Calculated properties

Mo2TaSi3 (Amm2, orthorhombic) / RPA@r2SCAN / formation energy from the elements: -0.1 eV atom⁻¹
Hg6SeTe5 (Pmm2, orthorhombic) / GGA-PBEsol / formation energy from the elements: -0.2 eV atom⁻¹
W2SiC (Imm2) / r²SCAN / formation energy from the elements: 0.3 eV atom⁻¹
CsLiCdTeSe (C2221, orthorhombic) / GGA-PBEsol / formation energy from the elements: -1.0 eV atom⁻¹
Al4BP5 (I-4m2) / GGA-PBEsol / formation energy from the elements: -0.4 eV atom⁻¹
TiMo3S4Te4 (P3m1) / r2SCAN+D3(BJ) / formation energy from the elements: -0.7 eV atom⁻¹
Ga4GeSb2Te (I-42m) / HSE (remark: doubtful: it includes the strain energy of another functional's geometry) / formation energy from the elements: -0.2 eV atom⁻¹
Y3PdZn2 (P4/mmm, tetragonal) / GGA-PBEsol / formation energy from the elements: -0.5 eV atom⁻¹
TaV2CN2 (Cm, monoclinic) / PET-OMat-S (machine-learned potential) / formation energy from the elements: -0.9 eV atom⁻¹
Ni5AuSn6 (R-3, rhombohedral) / r²SCAN / formation energy from the elements: -0.2 eV atom⁻¹
Cu2In2Te3S (C2) / PET-OMat-S (machine-learned potential) / formation energy from the elements: -0.3 eV atom⁻¹
HfSnS4 (I-4, tetragonal) / GGA-PBEsol / formation energy from the elements: -0.7 eV atom⁻¹
Hf4Nb4InSn (Cmmm, orthorhombic) / HSE / formation energy from the elements: -0.2 eV atom⁻¹
stannite-type Cu2HgSiTe4 / WC / formation energy from the elements: 0.0 eV atom⁻¹
SrMg2Ag3 (P6/mmm, hexagonal) / HSE (remark: doubtful: it includes the strain energy of another functional's geometry) / formation energy from the elements: -0.2 eV atom⁻¹
Y8Si5C (I-4, tetragonal) / GGA-PBEsol / formation energy from the elements: -0.6 eV atom⁻¹